DFT results

| formula | system | functional | remark | result |
|---|---|---|---|---|
| β-Si3N4(0001) with 6.0 NH2 and 6.0 NH per nm² | N atom (in AlClH2N; bonded to 2 H and Al; accepting an H bond from N, donating an H bond to N) of the adsorbed product of the step N-AlMeCl* + NH3 → N-AlCl(NH2)* + CH4 (earlier: AlMe2Cl monomer binds at N-H and loses Me as CH4), coverage 0.67 per nm² | r2SCAN ΔSCF on r2SCAN+rVV10 geometries | its lab check passed, but had no case like this; the product may have lower forms | core-level N 1s binding energy (from the vacuum level of the adsorbate-free surface, calibrated to one measured line) 400.97 eV; core-level N 1s binding-energy shift (relative to the substrate's own line) 0.55 eV; initial-state part of the N 1s shift (relative to the substrate's own line) -0.32 eV; final-state (screening) part of the N 1s shift (relative to the substrate's own line) 0.87 eV |
| trimethylsilylated α-cristobalite SiO<sub>2</sub>(101) (2.4 OSiMe3/nm², 2.4 OH/nm²) | N atom (in C2H6N; bonded to 2 C, and to Si of the surface) of reacted Sn(NMe2)4 (split into C4H12N2Sn (with no bond to the surface), C2H6N (on Si) and C3H9N (with CH3 from the slab, with no bond to the surface)), coverage 0.61 per nm² | HSE06 ΔSCF on r2SCAN+rVV10 geometries | its lab check passed, but had no case like this; one of several forms of this termination; other products may be lower | core-level N 1s binding energy (from the vacuum level of the adsorbate-free surface, calibrated to one measured line) 402.83 eV |